Q: What does HSE06 give for Na substituting for Al in wurtzite AlN (P63mc) (energetically preferred configuration in each charge state) (remark: not checked against measurements)?
A: The Fermi level above E_V at which the stable charge state changes between -1 and -2, for a hydrostatic volume change of -1.5% is 1.842 eV, the Fermi level above E_V at which the stable charge state changes between -1 and -2, for a hydrostatic volume change of +1.5% is 1.827 eV, the thermodynamic transition level ε(-1/-2) relative to the valence band maximum under -2% biaxial strain in the (001) plane is 2.098 eV, the thermodynamic transition level ε(-1/-2) relative to the valence band maximum under +2% biaxial strain in the (001) plane is 1.570 eV, the thermodynamic transition level (-1/-2) relative to the valence band maximum, uniaxial stress along [100] giving -1% strain, energetically preferred orientation is 1.894 eV and the thermodynamic transition level (-1/-2) relative to the valence band maximum, uniaxial stress along [100] giving +1% strain, energetically preferred orientation is 1.798 eV.

Q: What does HSE06 give for Pb substituting for Si in β-Si3N4 (P63/m) (energetically preferred configuration in each charge state) (remark: not checked against measurements)?
A: The Fermi level above E_V at which the stable charge state changes between 0 and -2, for a hydrostatic volume change of -1.5% is 3.172 eV, the Fermi level above E_V at which the stable charge state changes between 0 and -2, for a hydrostatic volume change of +1.5% is 3.238 eV, the thermodynamic transition level ε(0/-2) relative to the valence band maximum under -2% biaxial strain in the (001) plane is 3.232 eV, the thermodynamic transition level ε(0/-2) relative to the valence band maximum under +2% biaxial strain in the (001) plane is 3.130 eV, the thermodynamic transition level (0/-2) relative to the valence band maximum, uniaxial stress along [100] giving -1% strain, energetically preferred orientation is 3.157 eV and the thermodynamic transition level (0/-2) relative to the valence band maximum, uniaxial stress along [100] giving +1% strain, energetically preferred orientation is 3.135 eV.

Task: estimate the HSE06 result for Cl on C's site next to interstitial F in 4H-SiC (P63mc) (in its lowest form at each charge) (remark: its two charges lie on unlike sites or axes; not checked against measurements).
Answer: Fermi level above E_V at which the stable charge state changes between +2 and +1, for a hydrostatic volume change of -1.5% 2.282 eV, Fermi level above E_V at which the stable charge state changes between +2 and +1, for a hydrostatic volume change of +1.5% 2.217 eV, thermodynamic transition level ε(+2/+1) relative to the valence band maximum under -2% biaxial strain in the (001) plane 2.163 eV, thermodynamic transition level ε(+2/+1) relative to the valence band maximum under +2% biaxial strain in the (001) plane 2.130 eV, thermodynamic transition level (+2/+1) relative to the valence band maximum, uniaxial stress along [100] giving -1% strain, energetically preferred orientation 2.197 eV and thermodynamic transition level (+2/+1) relative to the valence band maximum, uniaxial stress along [100] giving +1% strain, energetically preferred orientation 2.209 eV

Task: estimate the HSE06 result for a pair made of the H interstitial and the H interstitial in tetragonal ZrSiO4 (I41/amd) (energetically preferred configuration in each charge state) (remark: the pair may not be bound; not checked against measurements).
Answer: Fermi level above E_V at which the stable charge state changes between +2 and 0, for a hydrostatic volume change of -1.5% 3.864 eV, Fermi level above E_V at which the stable charge state changes between +2 and 0, for a hydrostatic volume change of +1.5% 3.873 eV, thermodynamic transition level ε(+2/0) relative to the valence band maximum under -2% biaxial strain in the (001) plane 3.907 eV, thermodynamic transition level ε(+2/0) relative to the valence band maximum under +2% biaxial strain in the (001) plane 3.810 eV, thermodynamic transition level (+2/0) relative to the valence band maximum, uniaxial stress along [100] giving -1% strain, energetically preferred orientation 3.882 eV and thermodynamic transition level (+2/0) relative to the valence band maximum, uniaxial stress along [100] giving +1% strain, energetically preferred orientation 3.859 eV

Task: estimate the HSE06 result for a pair made of Si substituting for Ge and the Ge vacancy in rutile GeO2 (P42/mnm) (energetically preferred configuration in each charge state) (remark: the supercell may bias an open shell's anisotropy; not checked against measurements).
Answer: Fermi level above E_V at which the stable charge state changes between -2 and -3, for a hydrostatic volume change of -1.5% 1.793 eV, Fermi level above E_V at which the stable charge state changes between -2 and -3, for a hydrostatic volume change of +1.5% 1.733 eV, thermodynamic transition level ε(-2/-3) relative to the valence band maximum under -2% biaxial strain in the (001) plane 1.818 eV, thermodynamic transition level ε(-2/-3) relative to the valence band maximum under +2% biaxial strain in the (001) plane 1.723 eV, thermodynamic transition level (-2/-3) relative to the valence band maximum, uniaxial stress along [100] giving -1% strain, energetically preferred orientation 1.785 eV and thermodynamic transition level (-2/-3) relative to the valence band maximum, uniaxial stress along [100] giving +1% strain, energetically preferred orientation 1.772 eV

Q: What does HSE06 give for Nb at a substitutional site in cubic C (Fd-3m) (energetically preferred configuration in each charge state)?
A: The Fermi level above E_V at which the stable charge state changes between 0 and -1, for a hydrostatic volume change of -1.5% is 3.702 eV, the Fermi level above E_V at which the stable charge state changes between 0 and -1, for a hydrostatic volume change of +1.5% is 3.674 eV, the thermodynamic transition level 0/-1 above the valence band edge for -2% biaxial strain on (001), in the most stable defect orientation is 3.790 eV, the thermodynamic transition level 0/-1 above the valence band edge for +2% biaxial strain on (001), in the most stable defect orientation is 3.521 eV, the thermodynamic transition level (0/-1) relative to the valence band maximum, uniaxial stress along [110] giving -1% strain, energetically preferred orientation is 3.724 eV and the thermodynamic transition level (0/-1) relative to the valence band maximum, uniaxial stress along [110] giving +1% strain, energetically preferred orientation is 3.642 eV.

Task: estimate the HSE06 result for a pair made of the H interstitial and the H interstitial in monoclinic ZrHfO4 (Pc) (chemically ordered alloy, most stable configuration at every charge state) (remark: the pair may not be bound; not checked against measurements).
Answer: Fermi level above E_V at which the stable charge state changes between +2 and 0, for a hydrostatic volume change of -1.5% 3.827 eV, Fermi level above E_V at which the stable charge state changes between +2 and 0, for a hydrostatic volume change of +1.5% 3.817 eV, thermodynamic transition level ε(+2/0) relative to the valence band maximum under -2% biaxial strain in the (001) plane 3.850 eV, thermodynamic transition level ε(+2/0) relative to the valence band maximum under +2% biaxial strain in the (001) plane 3.791 eV, thermodynamic transition level ε(+2/0) relative to the valence band maximum, uniaxial stress along [100] giving -1% strain 3.791 eV and thermodynamic transition level ε(+2/0) relative to the valence band maximum, uniaxial stress along [100] giving +1% strain 3.838 eV

Task: estimate the HSE06 result for a pair made of F substituting for O and the O vacancy in θ-Al2O3 (C2/m) (energetically preferred configuration in each charge state) (remark: the supercell may bias an open shell's anisotropy; not checked against measurements).
Answer: Fermi level above E_V at which the stable charge state changes between +1 and 0, for a hydrostatic volume change of -1.5% 5.811 eV, Fermi level above E_V at which the stable charge state changes between +1 and 0, for a hydrostatic volume change of +1.5% 5.741 eV, thermodynamic transition level ε(+1/0) relative to the valence band maximum under -2% biaxial strain in the (001) plane 5.765 eV, thermodynamic transition level ε(+1/0) relative to the valence band maximum, uniaxial stress along [100] giving -1% strain 5.775 eV and thermodynamic transition level ε(+1/0) relative to the valence band maximum, uniaxial stress along [100] giving +1% strain 5.781 eV